Compound; Symmetry; System; Theory; Remark; Result; measured
Ag-Zn-Ga compound AgZn2Ga; P4/mmm, No. 123; -; r2SCAN meta-GGA; -; volume 15.7 Å³/atom; -
barium zirconium tin oxide Ba2ZrSnO6; Fm-3m, No. 225; Se_{O}, 1 out of 24; r2SCAN meta-GGA; -; "mean distance from the doped site to its 2 nearest neighbours 2.408 Å; change in volume per atom 4.217 %"; -
Ga2GeTe; I-42d, No. 122; -; DFT-LDA; doubtful: the gap is so narrow that the bands may be crossed or inverted; computed band gap 0.03 eV; -
Cd3ZnHg2S2Se4; P1, No. 1; -; DFT (PBEsol); doubtful: it relaxed to a cell whose proportions differ from the given one's by over 8%; formation energy -0.48 eV/atom; -
Ni3Cu2Ga; P-3m1; -; r2SCAN meta-GGA; -; density of states within about 0.2 eV of the Fermi level 0.469 states/eV per atom; -
Hg2Cd4Se3Te3; Pm, No. 6; V_{Hg}[0] (site 2 of 2), 24-atom cell, chemical potentials of the pure elements; optPBE-vdW; doubtful: it includes the strain energy of another functional's geometry; formation energy 1.04 eV; -
Zr-Pb compound Zr5Pb3; P63/mcm, No. 193; Sn_{Pb}, 1 out of 12; TM; doubtful: it includes the strain energy of another functional's geometry; substitution energy -1.00 eV; -
Ga3In4P2As5; R3m, No. 160; As_{P}[0] (site 1 of 2), 42-atom cell, chemical potentials of the pure elements; DFT-LDA; doubtful: it includes the strain energy of another functional's geometry; formation energy -0.13 eV; -
Hf-Nb-Sn compound HfNbSn; I4/mmm, No. 139; (001)-oriented surface, film thickness 15.2 Å; HSE06 hybrid DFT; doubtful: it includes the strain energy of another functional's geometry; surface energy 1.25 J/m2; -
hafnium indium nitride Hf6InN; R-3, No. 148; (11-20)-oriented surface, film thickness 12.6 Å; HISS; -; computed band gap 0.00 eV; -
ThFeH6; R-3m; neutral O interstitial, 32-atom cell; DD-r2SCANH; -; "computed widest gap near the Fermi level 2.689 eV; computed gap between filled and empty levels 2.689 eV"; -
(010)-oriented R-diniobium pentoxide surface; -; film thickness 9.6 Å; HSE06 hybrid DFT; -; computed band gap 3.67 eV; bulk Nb2O5 (phase not stated): band gap = 3.49 eV (approximate)
molybdenum arsenide Mo2As3; P21/m, No. 11; -; r2SCAN meta-GGA; -; density of states within about 0.2 eV of the Fermi level 0.426 states/eV per atom; -
FeBiO4; Cmmm; neutral Fe vacancy, 24-atom cell; r2SCAN meta-GGA; -; "mean outward shift of the defect site's first shell of neighbours 0.171 Å; largest shift of a host atom 0.326 Å"; -
Ru-Fe-Rh-Ga compound RuFeRhGa; F-43m, No. 216; -; WC; -; net magnetic moment 1.02 μB/atom; -
zirconium nickel antimonide Zr5NiSb3; P63/mcm, No. 193; -; r2SCAN+rVV10; -; density of states within about 0.4 eV of the Fermi level 0.618 states/eV per atom; -
cobalt monoselenide (CoSe); -; As_{Se} in a sheet, 1 out of 18; HSE06 hybrid DFT; -; computed gap between filled and empty levels 0.000 eV; -
Ta-Ag-Au compound Ta4AgAu; P1, No. 1; -; rMS-RPBEl; doubtful: it includes the strain energy of another functional's geometry; energy of mixing from Ta2Au and Ta2Ag in the C2/m structure -0.616 meV/atom; -
Mg-La-Sn compound MgLa2Sn9; P4/mmm, No. 123; Mg_{La}[0], 24-atom cell, chemical potentials of the pure elements; HSE06 hybrid DFT; doubtful: it includes the strain energy of another functional's geometry; formation energy 2.47 eV; -
cesium magnesium tin telluride Cs2MgSnTe4; I-42m, No. 121; -; r2SCAN meta-GGA; -; hole mass (harmonic mean over directions) 0.600 m_e; -
Zr3TiS8; R-3m; sheet, 3 layers; MACE-MPA-0+D3(BJ) (machine-learned potential); -; cleavage energy 0.37 J/m2; -
ZnCd3S2Te2; P3m1, No. 156; -; HSE06 hybrid DFT; -; formation energy -0.67 eV/atom; -
MgZn7S5Se3; P3m1; neutral S-on-Se antisite (site 3 of 3), 48-atom cell, from the pure elements; DFT (PBEsol); -; formation energy -0.36 eV; -
Sr3SiO5; P4/ncc; Re substituting for Sr (6-fold site), 1 in 12; r2SCAN meta-GGA; doubtful: two programs disagree under PBEsol; largest spin moment on one atom 2.512 μB; -